r2SCAN run on amorphous InGaZnO4 generated with a cooling rate of 3 K/ps, Zn atom (neighbours O at 1.92, 1.94 and 1.95 Å; nearest metal Ga at 2.89 Å; 1.7 Å from the defect) at an O vacancy (charge +1; the missing O was bonded to 2 Ga and 1 Zn; nearest metals Ga at 1.6 Å, Zn at 1.7 Å, Ga at 2.1 Å, Zn at 3.6 Å and Zn at 3.6 Å) (remark: not checked against measurements; a learned potential made the glass; the isotropic part lacks core polarization; this form is never the stable one in HSE06) finished: isotropic ⁶⁷Zn hyperfine coupling = 128 MHz, principal ⁶⁷Zn hyperfine value (smallest in size) = 118 MHz, principal ⁶⁷Zn hyperfine value (middle in size) = 121 MHz, principal ⁶⁷Zn hyperfine value (largest in size) = 144 MHz